{"formula": "Ga2MgMn", "sg": "P4/mmm, #123", "xc": "DFT-r2SCAN", "interband ε2 at 3 eV": 20, "interband ε2 at 5 eV": 6.5}
{"formula": "Al4Rh5Sc", "sg": "P4/mmm, #123", "xc": "DFT-r2SCAN", "interband ε2 at 0.5 eV": 41, "interband ε2 at 0.75 eV": 35, "interband ε2 at 1 eV": 30, "interband ε2 at 1.25 eV": 25, "interband ε2 at 1.5 eV": 19, "interband ε2 at 2 eV": 15}
{"formula": "HfNbSb", "sg": "Pmmn", "xc": "DFT-r2SCAN", "interband ε2 at 3 eV": 16, "interband ε2 at 5 eV": 10}
{"formula": "BiPt4Sr", "sg": "F-43m, #216", "xc": "DFT-r2SCAN", "interband ε2 at 3 eV": 14, "interband ε2 at 5 eV": 8.2}
{"formula": "Ba2InO4", "sg": "I4/mmm", "xc": "DFT-r2SCAN", "interband ε2 at 0.5 eV": 8.4, "interband ε2 at 0.75 eV": 8.1, "interband ε2 at 1 eV": 5.9, "interband ε2 at 1.25 eV": 6.4, "interband ε2 at 1.5 eV": 3.9, "interband ε2 at 2 eV": 1.4}
{"formula": "TaNb5", "sg": "Cmmm", "xc": "DFT-r2SCAN", "interband ε2 at 0.5 eV": 17, "interband ε2 at 0.75 eV": 7.3, "interband ε2 at 1 eV": 7.7, "interband ε2 at 1.25 eV": 10, "interband ε2 at 1.5 eV": 12, "interband ε2 at 2 eV": 15}
{"formula": "PRh6Sc2", "sg": "Fm-3m, #225", "xc": "DFT-r2SCAN", "interband ε2 at 0.5 eV": 58, "interband ε2 at 0.75 eV": 30, "interband ε2 at 1 eV": 16, "interband ε2 at 1.25 eV": 17, "interband ε2 at 1.5 eV": 26, "interband ε2 at 2 eV": 30}
{"formula": "Bi2PtSe", "sg": "R-3m, #166", "xc": "r2SCAN+rVV10", "interband ε2 at 0.5 eV": 114, "interband ε2 at 0.75 eV": 52, "interband ε2 at 1 eV": 23, "interband ε2 at 1.25 eV": 17, "interband ε2 at 1.5 eV": 21, "interband ε2 at 2 eV": 33}
{"formula": "AlS8W4", "sg": "F-43m, #216", "xc": "DFT-r2SCAN", "interband ε2 at 3 eV": 8.7, "interband ε2 at 5 eV": 11}
{"formula": "Rh3InAl2", "sg": "P4/mmm", "xc": "DFT-r2SCAN", "interband ε2 at 0.5 eV": 21, "interband ε2 at 0.75 eV": 23, "interband ε2 at 1 eV": 24, "interband ε2 at 1.25 eV": 22, "interband ε2 at 1.5 eV": 18, "interband ε2 at 2 eV": 16}
{"formula": "Ga3Pd5Sr2", "sg": "Ibam, #72", "xc": "DFT-r2SCAN", "interband ε2 at 3 eV": 8.0, "interband ε2 at 5 eV": 4.3}
{"formula": "Al2Si3Sr3", "sg": "Cmcm, #63", "xc": "DFT-r2SCAN", "interband ε2 at 0.5 eV": 30, "interband ε2 at 0.75 eV": 25, "interband ε2 at 1 eV": 14, "interband ε2 at 1.25 eV": 9.0, "interband ε2 at 1.5 eV": 8.4, "interband ε2 at 2 eV": 13}
{"formula": "Al5Ni6Zn", "sg": "Cmmm, #65", "xc": "DFT-r2SCAN", "interband ε2 at 3 eV": 12, "interband ε2 at 5 eV": 8.3}
{"formula": "Zr6AgAu", "sg": "I4/mmm", "xc": "DFT-r2SCAN", "interband ε2 at 3 eV": 13, "interband ε2 at 5 eV": 8.2}
{"formula": "NiRh5Ti2", "sg": "Pbam, #55", "xc": "DFT-r2SCAN", "interband ε2 at 0.5 eV": 55, "interband ε2 at 0.75 eV": 49, "interband ε2 at 1 eV": 46, "interband ε2 at 1.25 eV": 41, "interband ε2 at 1.5 eV": 40, "interband ε2 at 2 eV": 43}
{"formula": "Fe2GaSi", "sg": "P4/mmm", "xc": "DFT-r2SCAN", "interband ε2 at 3 eV": 15, "interband ε2 at 5 eV": 7.5}